DD-r2SCANH with spin-orbit coupling run on LaSe₂Tl (R-3m) finished: calculated band-gap energy = 2.44 eV
diffusion Monte Carlo on cohesion (with LDA's fixed nodes, against r2SCAN) run on scandium(III) sulfide (Immm) finished: cohesive energy correction ΔE_coh from diffusion quantum Monte Carlo = -0.06 eV per atom
r2SCAN run on Ba₃Cr₂S₆ (R-3m) finished: net magnetization = 0.00 μB/atom
r2SCAN+rVV10 run on SnO(OH)2 (Cm) finished: calculated density = 4.44 g/cc, formation energy ΔE_cp relative to the most competing phases = 89 meV per atom, cohesive energy E_c = 4.20 eV per atom
PBE run on CsMnF4 (R-3) finished: calculated density = 3.52 g/cc, formation energy ΔE_cp relative to the most competing phases = 44 meV per atom, cohesive energy E_c = 4.15 eV per atom
HSE06 run on CN₂O₄Pr₂Si (P-1) (remark: 4f levels left out) finished: calculated E_g^dir = 5.14 eV
r2SCAN+U fit to orders, Monte Carlo run on iron(III) tantalate (I4₁md), transition: Néel finished: Néel temperature from energy mapping = 172 K; vs experimental value: FeTaO4 (P42/mnm): Néel temperature = 180 K
r2SCAN run on CaO₄SrTi (Ama2) finished: calculated density = 3.80 g/cc, formation energy ΔE_cp relative to the most competing phases = 63 meV per atom, cohesive energy E_c = 6.17 eV per atom